With transition-state theory on optB88-vdW//r²SCAN+rVV10, we obtain for the reaction C6H9* + H2 → BuCCH + H* at a full inhibitor layer of 1-hexyne (bound by BuCCH → C6H9* + ½ H2; 6.3 per nm²) on bare Ru(0001) slab (lateral cell area 1.57 nm², under 10 Pa of gas) (remark: r2SCAN+rVV10 missed its lab check on layers' densities and losses; a higher saddle may lie on the way; a lower path may exist; the loss may only thin the layer) a log10 of the net rate per site in s⁻¹ at 150 °C, ignoring competing reactions of -13.8, a log10 of the net rate per site in s⁻¹ at 250 °C, ignoring competing reactions of -10.6, a log10 of the net rate per site in s⁻¹ at 350 °C, ignoring competing reactions of -8.4 and a log10 of the net rate per site in s⁻¹ at 450 °C, ignoring competing reactions of -6.8.

With transition-state theory on r²SCAN+rVV10, we obtain for the reaction [C4H9S]* + MoO2Cl2 → Cl* + [C4H9S]MoO2Cl at a full inhibitor layer of butanethiol (bound by BuSH + F* → C4H9S* + HF; 4.2 per nm²), less one molecule per cell, on amorphous HfO2 surface with 6.7 F atoms per nm² (lateral cell area 1.19 nm², under 10 Pa of gas) (remark: not checked against measurements; from a constrained structure, not a true saddle; one patch of a glass that a learned potential made; other bonds change too; the slab has a lower form; the true top may be higher; with estimated vibrations) a log10 of the net rate per site in s⁻¹ at 250 °C, ignoring competing reactions of 1.5, a log10 of the net rate per site in s⁻¹ at 400 °C, ignoring competing reactions of 0.9 and a log10 of the net rate per site in s⁻¹ at 550 °C, ignoring competing reactions of 0.6.

With transition-state theory on r²SCAN+rVV10, we obtain for the reaction O-[C5H10F3Si]* + MoO2Cl2 → O-MoO2Cl* + [C5H10F3Si]Cl at a full inhibitor layer of (dimethylamino)dimethyl(3,3,3-trifluoropropyl)silane (bound by SiMe2(C2H4CF3)(NMe2) + H* → SiC5H10F3* + C2H7N; 1.8 per nm²), less one molecule per cell, on amorphous Al2O3 with 7.2 OH per nm² (1.11 nm² cell, gas at 10 Pa) (remark: not checked against measurements; one patch of a glass that a learned potential made; the slab has a lower form; with estimated vibrations) a log10 of the net rate per site in s⁻¹ at 250 °C, ignoring competing reactions of -3.2, a log10 of the net rate per site in s⁻¹ at 400 °C, ignoring competing reactions of -1.8 and a log10 of the net rate per site in s⁻¹ at 550 °C, ignoring competing reactions of -1.6.

With transition-state theory on r²SCAN+rVV10, we obtain for triethylaluminium adsorbed on a full inhibitor layer of aniline (bound by aniline → C6H6N* + ½ H2; 2.7 per nm²) on bare W(110) slab (1.48 nm² supercell) (remark: not checked against measurements; with estimated vibrations) an Arrhenius activation energy for molecular desorption (250 °C) of 1.46 eV, a base-10 logarithm of the Arrhenius A factor for non-dissociative desorption in s⁻¹ at 250 °C of 20.4, a lg(k_des/s⁻¹), molecular desorption, T = 150 °C of 3.1, a lg(k_des/s⁻¹), molecular desorption, T = 250 °C of 6.4 and a lg(k_des/s⁻¹), molecular desorption, T = 350 °C of 8.7.

With rev-vdW-DF2//r²SCAN+rVV10, we obtain for bis(ethylcyclopentadienyl)ruthenium adsorbed on a full inhibitor layer of phenylphosphonic acid (bound by PhPO3H2 → PC6H6O3* + ½ H2; 4.5 per nm²) on TiN(100) (clean surface) (1.78 nm² supercell) (remark: not checked against measurements; its electronic state is in doubt) a non-dissociative adsorption energy (negative if bound) of -0.67 eV.

With rev-vdW-DF2//r²SCAN+rVV10, we obtain for bis(ethylcyclopentadienyl)ruthenium adsorbed on a full inhibitor layer of (3-aminopropyl)triethoxysilane (bound by APTES + H* → SiC7H18NO2* + C2H6O; 0.7 per nm²) on methylated a-SiO2 representing SiOCH, with surface densities of 2.8 nm⁻² for Si-CH3 and 1.4 nm⁻² for OH (1.45 nm² supercell) (remark: not checked against measurements; one patch of a glass that a learned potential made; the slab may have a lower form) a non-dissociative adsorption energy (negative if bound) of -0.75 eV.

With optB88-vdW//r²SCAN+rVV10, we obtain for HfCl4 adsorbed on a full inhibitor layer of (dimethylamino)trimethylsilane (bound by SiMe3(NMe2) → SiC4H12N* + CH3*; 1.1 per nm²) on bare WC(0001) with W termination (0.88 nm² supercell) (remark: not checked against measurements) a non-dissociative adsorption energy (negative if bound) of -1.83 eV.

With transition-state theory on rev-vdW-DF2//r²SCAN+rVV10, we obtain for the reaction CH3O3S* → CH3O2S* + O* at a full inhibitor layer of methanesulfonic acid (bound by MeSO3H → CH3SO3* + ½ H2; 5.9 per nm²) on bare Mo(110) (1.54 nm² cell) (remark: r2SCAN+rVV10 missed its lab check on layers' densities and losses; faster ways of decomposing weren't searched; the product can fall back, so it assumes a further step that takes 1 s; the products may lie far above their lowest places; with estimated vibrations) a log10 of the net rate per site in s⁻¹ at 150 °C, ignoring competing reactions of -1.9, a log10 of the net rate per site in s⁻¹ at 250 °C, ignoring competing reactions of -1.5, a log10 of the net rate per site in s⁻¹ at 350 °C, ignoring competing reactions of -1.3 and a log10 of the net rate per site in s⁻¹ at 450 °C, ignoring competing reactions of -1.1.